Calculated properties

At the ωB97M-V//ωB97X-D3(BJ) level, the gas-phase dissociation SeMe(tBu) → Se(tBu) + CH3 (remark: not checked against measurements) shows a bond strength (BDE, 0 K) of 2.64 eV. According to r2SCAN-D4//ωB97X-D3(BJ), the gas-phase dissociation Mo(CO)5(NMe3) → Mo(CO)5 + NMe3 (remark: not checked against measurements) has a bond strength (BDE, 0 K) of 1.32 eV. According to PBE0-D3(BJ)//ωB97X-D3(BJ), the gas-phase dissociation YCl3(py) → YCl3 + pyridine (py: pyridine) (remark: not checked against measurements) has a bond strength (BDE, 0 K) of 1.63 eV. At the PBE0-D3(BJ)//ωB97X-D3(BJ) level, the gas-phase dissociation MnCp(CO)(SMe2) → MnCp(CO) + Me2S (remark: not checked against measurements) shows a bond strength (BDE, 0 K) of 0.64 eV. According to B2GP-PLYP-D3(BJ)//ωB97X-D3(BJ), the gas-phase reaction Pt(CO)2(C4H8O) → Pt(CO)2 + C4H8O (thf: tetrahydrofuran) (remark: not checked against measurements) has a bond strength (BDE, 0 K) of 0.39 eV. According to CCSD(T)//ωB97X-D3(BJ), the gas-phase dissociation GeH3(NHtBu) → GeH3 + NHtBu (remark: not checked against measurements) has a bond strength (BDE, 0 K) of 3.36 eV. According to r2SCAN-D4//ωB97X-D3(BJ), the gas-phase dissociation VEt3(OH) → VEt3 + OH (remark: not checked against measurements) has a bond strength (BDE, 0 K) of 4.45 eV. According to CCSD(T)//ωB97X-D3(BJ), the reaction GeF4(PH3)(g) → GeF4(g) + PH3(g) (remark: not checked against measurements) has a bond strength (BDE, 0 K) of 0.00 eV.